When the (001) surface of NiAu2Sn4 [C2/m] (11.5 Å film) is calculated with HSE12s, the DOS near E_F (about ±0.2 eV) is 0.356 states/eV per atom. We ran SG4 on AlCaIr2Nb [I-4m2] and found that its DOS near E_F (about ±0.2 eV) is 0.798 states/eV per atom. When CoFeMnNi(11-20) [P3m1] (d_slab = 4.9 Å) is calculated with HSE06 hybrid DFT, the DOS near E_F (about ±0.2 eV) is 0.281 states/eV per atom, the near-E_F spin polarization is -17.84 % and the max. atomic spin moment m_s is 4.160 μB. When In5Pd6Zn(010) [C2/m] (d_slab = 6.8 Å) is calculated with HISS (remark: doubtful: the k-mesh, or the interpolation on it, may be too coarse), the DOS near E_F (about ±0.2 eV) is 0.300 states/eV per atom. We ran r2SCAN+rVV10 on CoHf2Ni6 [C2/m] and found that its DOS near E_F (about ±0.2 eV) is 0.805 states/eV per atom, its near-E_F spin polarization is -28.72 % and its max. atomic spin moment m_s is 1.454 μB. When TaVW4(110) [P4/mmm] (d_slab = 4.4 Å) is calculated with r2SCAN+SOC, the DOS near E_F (about ±0.2 eV) is 1.206 states/eV per atom. We ran HSE06 hybrid DFT on GaO2Pd(11-20) [R-3m] (d_slab = 4.4 Å) and found that its DOS near E_F (about ±0.2 eV) is 0.268 states/eV per atom. When Sc2IrPt [P4/mmm] is calculated with DFT (PBEsol) (remark: doubtful), the DOS near E_F (about ±0.2 eV) is 0.459 states/eV per atom. We ran DFT (PBEsol) on the (100) surface of TaPd8 [I4/mmm] (16.5 Å film) and found that its DOS near E_F (about ±0.2 eV) is 0.912 states/eV per atom. We ran r2SCAN+SOC on MoSi2Ta3 [Fmm2] and found that its DOS near E_F (about ±0.2 eV) is 0.700 states/eV per atom. When a (101) slab of Al4BaPt4 (with a thickness of about 8 Å, orientation given in the ordered crystal's own axes) is calculated with HSE06 hybrid DFT (remark: doubtful), the DOS near E_F (about ±0.2 eV) is 0.322 states/eV per atom. When BaInP(110) [P4/nmm] (d_slab = 9.6 Å) is calculated with r2SCAN meta-GGA, the DOS near E_F (about ±0.2 eV) is 0.241 states/eV per atom.